DFT results

r2SCAN+U run on BeMn2F6 [Ccce] finished: bulk modulus K = 99 GPa